Calculated properties

trigonal ZnMg₃SeTe₃ in P3m1 by MS2 -> harmonic average of the effective mass of holes over crystal directions 0.385 m_e
rhombohedral In₂AgNi₂Co₃ in R3m by BEEF-vdW -> mean atomic volume 14.5 Å^3/atom
monoclinic Sn₂HgZnCu₄Se₆Te₂ in Cm, +3% uniaxial strain along [010] by r²SCAN -> cell parameter a 11.46 Å, unit cell dimension b 8.540 Å, c-axis lattice parameter 8.342 Å, volumetric mass density 6.048 g/cm3, mean nearest-neighbor separation 2.487 Å, d_min(Sn–first shell) 2.574 Å
orthorhombic In₆CoMn₅ in Immm by SevenNet-0 (machine-learned potential) -> shear modulus (VRH average) 26.43 GPa, Young's modulus E in the Hill approximation 69.27 GPa, Hill-averaged Poisson ratio 0.310, longitudinal sound velocity v_l (polycrystalline) 3.637 km/s, transverse elastic wave velocity in the polycrystal 1.907 km/s, Debye temperature derived from elastic moduli 236.0 K